- pristine monoclinic HfO<sub>2</sub>(-111), surface Hf atom (bonded to 6 O, and to N of the adsorbate; 1.4 Å below the adsorbate-free surface's top heavy atom) beside intact adsorbed trisilylamine, at a coverage of 0.76/nm²: PBEsol ΔSCF on r2SCAN+rVV10 geometries (remark: its lab check passed, but had no case like this; at best metastable, as a reacted form is lower; less sure for a transition metal in a compound) core-level Hf 4f7/2 binding-energy shift (relative to the substrate's own line) 0.00 eV
- indium dangling bond with two P neighbours and one O neighbour plus an added Cl atom, near an Al<sub>2</sub>O<sub>3</sub>/InP(001) (In-terminated) interface, 0.3 Å from interface 2 on the InP side, bottom cation-terminated InP(001) surface in contact with Al<sub>2</sub>O<sub>3</sub>: HISS (remark: one site in one model; shallow levels aren't counted; a lower structure may be missing; the passivant also bonds to other atoms) stable charge across the gap of InP 0.00 e
- α-cristobalite SiO2(101) with 4.9 single silanols per nm², band of the Si-O stretch of O bonded to Hf and Si (mixed with the Hf-O stretch of O bonded to Hf and Si; one mode per cell) at the reacting site after the step O-HfCl3* + H2Se → O-HfCl2(SeH)* + HCl (earlier: HfCl4 binds at O-H and loses Cl as HCl), 1.6 nm² cell: r2SCAN+rVV10 (remark: such values missed their lab check in r2SCAN+rVV10; the product may have lower forms) harmonic wavenumber 1027 cm-1, harmonic wavenumber with D in place of H 1028 cm-1
- Ir [Fm-3m], Cu-O pair (Cu on Ir's site and O off-centre on a vacant Ir site), 108-site supercell, 4.85 Å apart, on lattice sites 4.72 Å apart, sharing no host neighbours, O beside 3 Ir: PBEsol on rescaled r2SCAN geometries (remark: the same calculation in r2SCAN missed its lab check on indium's pairs in Cu and Ag; may include binding to the vacancy beside O) binding energy (positive if they attract) 0.027 eV
- glassy Ga<sub>2</sub>O<sub>3</sub>, O atom (bonded to 3 Ga; 2.56 Å from the defect) at an O vacancy holding two H (charge +2; as one H on metal and a hydroxyl; the missing O was bonded to 3 Ga; nearest metals Ga at 1.9 Å, Ga at 2.3 Å, Ga at 2.5 Å, Ga at 2.7 Å and Ga at 2.9 Å): r²SCAN (remark: such values missed their lab check; a learned potential made the glass) quadrupole coupling C_Q of ¹⁷O 5.18 MHz, field-gradient asymmetry η 0.41
- PtAl2 [Fm-3m], Be on Pt's site, rich limits set by the pure elements or spontaneous vacancies, ignoring other compounds: PBEsol on r2SCAN geometries (remark: not checked against measurements) solution energy (Pt-rich, Be from bulk Be) 2.71 eV, solution energy (Al-rich, Be from bulk Be) 0.11 eV
- amorphous indium gallium zinc oxide with an atomic ratio of In:Ga:Zn = 1:4:1, In atom (bonded to 5 O; to 6 O without the defect; 2.60 Å from the defect) at an O vacancy (charge +2; the missing O was bonded to 1 In and 2 Ga; nearest metals Ga at 2.6 Å, In at 2.6 Å, Ga at 2.8 Å, Ga at 3.0 Å and Ga at 3.2 Å): r²SCAN (remark: not checked against measurements; a learned potential made the glass; without the cell's charged background, about 0.2 eV higher per unit of positive charge; with the core hole its sign may differ) initial-state In 1s binding-energy shift (relative to its element's mean in the defect-free film) 0.24 eV, initial-state In 1s binding-energy shift (relative to the same atom without the defect) 0.28 eV
- Ru [P63/mmc], Sc migration by the vacancy mechanism, on Ru's site, paired with a vacancy of Ru: optB86b-vdW on r2SCAN geometries (remark: the same calculation in r2SCAN missed its lab check on differences between solutes) activation energy of diffusion with equilibrium vacancies 4.76 eV, activation energy of diffusion at a fixed vacancy concentration 1.82 eV
- precursor complex in the gas-phase ligand metathesis of AlF<sub>3</sub> with SiH(CH<sub>3</sub>)<sub>3</sub> giving AlHF<sub>2</sub> and SiF(CH<sub>3</sub>)<sub>3</sub>, spin singlet: ωB97X-D3(BJ) entropy at 298 K and 1 bar relative to the separated reactants -136.7 J/(mol K), Al-Si distance (additional bond between the two reactants) 2.98 Å, Al-Si Mayer bond order (additional bond between the two reactants) 0.17, total Hirshfeld charge on the first reactant's atoms -0.28 e
- Si, selenium-bismuth pair (Se<sub>Si</sub>–Bi<sub>Si</sub>), charge 0, spin 1/2, about C3v symmetry, nucleus: Se with 3 Si at 2.42 to 2.44 Å and 1 Bi at 3.16 Å, part of the defect, 2.42 Å from the atom with the most spin: r2SCAN on HSE06 geometries (remark: probably depends on the cell's size; the isotropic part lacks core polarization; in a test radical the isotropic part was over 25% off the all-electron value) isotropic ⁷⁷Se hyperfine coupling a 803 MHz, axial ⁷⁷Se hyperfine coupling b (A∥ = a + 2b) 22.3 MHz
- GaN, manganese-beryllium pair (Mn<sub>Ga</sub>–Be<sub>Ga</sub>), charge +1, Cs symmetry, local vibrational mode: the highest of 3 found about its light atoms, in a phonon gap: r²SCAN (remark: its lab check passed, but had no case like this) isotope shift of the harmonic wavenumber (¹⁵N in place of ¹⁴N at an N 1.74 Å from the defect's Be) -4.7 cm-1
- clean MgO(100) surface, reaction MgCl2(PEt3)2* + 2 H* (on O) → Mg vacancy holding 2 H + MgCl2(PEt3)2(g) at a top Mg atom (originally bonded to 5 O), surface unit cell of 1.41 nm²: ωB97M-V//r2SCAN+rVV10 (remark: not checked against measurements; a state may be metastable; crowded by its periodic images) desorption energy of the etch product 2.88 eV
- rhombohedral ZnInGaO<sub>4</sub> [No. 160], interstitial lithium atom (Li<sub>i</sub>), ordered approximant, net defect charge +1 e, 1×10²⁶ defects/m³, e-ph scattering omitted: HSE06 (partly with r2SCAN force constants) + T-matrix and Boltzmann transport (remark: the same calculation in r2SCAN missed its lab check on dopants that give free carriers; the defect's scattering is probably a little low; the real, disordered material conducts heat much less well) lattice thermal conductivity at 300 K (along c) 16.4 W/(m K)
- bare GaAs(110), etch step *GaCl + Cl2(g) → *GaCl-Cl + Cl (on 1 As), where Cl is shared with Ga (Cl2 splitting its Cl-Cl bond; once the site has reacted with 1 Cl2), 1.35 nm² cell: r2SCAN+rVV10 length of the new Ga-Cl bond in the product 2.30 Å
- tetragonal ZrO<sub>2</sub>, aluminum on the zirconium site (Al<sub>Zr</sub>): DD-RSH-CAM displacement of the Al atom from the lattice site (charge +3) 0.45 Å
- Co [Fm-3m], solute Sn on the (111) surface, unreconstructed, with the B step (close-packed, with a triangular microfacet), on the vicinal (332) surface with terraces 11.3 Å wide, one Sn per 7.3 Å of step, with Sn in place of a top-layer Co atom in the terrace's middle: r2SCAN+rVV10 on rescaled PBEsol geometries magnetic moment of Sn 0.1 μB
- amorphous In-Ga oxide (In:Ga = 2:1), O atom (bonded to 1 In and 2 Ga; 3.43 Å from the defect) at an O vacancy holding one H (charge +1; as H on metal; the missing O was bonded to 1 In and 2 Ga; nearest metals In at 1.6 Å, Ga at 1.9 Å, Ga at 3.2 Å, In at 3.2 Å and Ga at 3.3 Å): HSE06 on r2SCAN geometries (remark: such values missed their lab check; a learned potential made the glass; includes a lasting rearrangement of the glass) quadrupole coupling C_Q of ¹⁷O 5.20 MHz
- O<sub>2</sub> on the fluorinated (0001) surface of wurtzite ZnO, bridging F density 5.6 nm⁻², coverage 0.92 × 10¹⁴ cm⁻², molecular state: HSE06-D3//r2SCAN+rVV10 (remark: not checked against measurements; the slab has an unscreened polarization field) adsorption energy (negative if bound) -0.13 eV
- lone Ru adatom on stepped Au(111) at the B step (triangular microfacet): transition-state theory on RPBE with r2SCAN+rVV10's prefactor (remark: the same calculation in r2SCAN+rVV10 missed its lab check on barriers; a lower site may have been missed; the adatom is metastable, as it's lower once it enters or rearranges the surface) rate per path of hopping on the terrace (25 °C) 7.9e+09 s⁻¹, rate per path of hopping on the terrace (100 °C) 2.4e+10 s⁻¹, rate per path of hopping on the terrace (250 °C) 8.9e+10 s⁻¹
- the reaction CO2* → CO* + O* on Al/Cu-terminated θ-CuAl2(101): RPBE//rev-vdW-DF2 (remark: the surface itself rearranges) activation barrier from the adsorbed reactant 0.43 eV, energy of the transition state relative to the gas-phase reactant 0.51 eV
- amorphous In-Ga-Zn oxide (In:Ga:Zn = 1:1:4), Zn atom (neighbours O at 1.92, 1.93, 1.97 and 1.99 Å; nearest metal Ga at 3.14 Å; 2.4 Å from the defect) at interstitial H (charge +1; as a hydroxyl; nearest metals Zn at 2.4 Å, Ga at 2.4 Å, Zn at 2.6 Å, In at 2.7 Å and Ga at 3.3 Å): LAK ΔSCF on r2SCAN geometries (remark: not checked against measurements; a learned potential made the glass; includes a lasting rearrangement of the glass; without the cell's charged background, about 0.2 eV higher per unit of positive charge) core-level Zn 2p binding-energy shift (relative to its element's mean in the defect-free film) 0.13 eV
- otherwise uncovered AlN(11-20), reaction H2O(g) + C2H5* → OH* + C2H6(g) (exchange with a surface group; the molecule's H atom bonds to the surface group's C atom, and the rest of the molecule stays on the surface) at a surface Al atom, next to one H-capped N atom, supercell area 1.07 nm²: r2SCAN+rVV10 (remark: its k-points omit Γ, so the gap may be too wide) highest occupied level of the slab (before the step, relative to vacuum) -5.60 eV, lowest unoccupied level of the slab (before the step, relative to vacuum) -2.32 eV, highest occupied level of the slab (after the step, with any gaseous product gone, relative to vacuum) -5.98 eV, lowest unoccupied level of the slab (after the step, with any gaseous product gone, relative to vacuum) -2.42 eV
- Al on Sn's site in free-standing monolayer SnS (puckered): r2SCAN+rVV10 most stable charge with Fermi level in mid gap 1 e
- Al<sub>3</sub>O<sub>3</sub>N with an amorphous structure, one triplet O2 molecule, at one supercell's bottleneck, with a closest O–Al contact of 2.03 Å and its centre 1.4 Å from the nearest atom of the empty host: r2SCAN on r2SCAN+rVV10 geometries (remark: not checked against measurements; a learned potential made the glass; bonds of the glass change; the search can miss sites where the gas takes an electron or reacts; for the intact gas, which may also react with the glass; the gas reacts beyond the saddle; the gas is partly an ion, which semilocal DFT favours; some of the gas's spin passes to the glass; another electronic state may be lower) barrier to diffusion (highest point of the easiest path through the glass, relative to the lowest site) 3.08 eV